compound; space group; theory; computed electronic band gap [eV]
HfMgN2; R-3m; DD-RSH-CAM with spin-orbit coupling; 2.41
B2PbSe4; I422; HSE06; 2.49
NiPZr2; P21/m; r²SCAN; 0.00
BaCaO6Zr2; Imm2; G0W0 with spin-orbit coupling; 5.74
Mn2Te4Zn; Fd-3m; r²SCAN; 0.00
Au3SnP7; P21/m; r²SCAN; 0.13
ordered Mg0.5Cd0.5Te; P-4m2; HSEsol; 2.29
Ba5Bi3O; Pnma; HSE06; 0.00